Computed values

wurtzite GaN, Mn on the Ga site next to the N vacancy (MnGa–VN), charge -1, spin 2, about C1 symmetry, nucleus: Ga with 3 N at 1.95 to 1.98 Å, 2.83 Å from the atom with the most spin
functional: HSE06
remark: may be spin-contaminated; the isotropic part lacks core polarization
⁶⁹Ga principal hyperfine coupling constant (smallest in magnitude): -64.4 MHz
⁶⁹Ga A-tensor eigenvalue of intermediate magnitude: -67.4 MHz
⁶⁹Ga A-tensor eigenvalue of largest magnitude: -75.4 MHz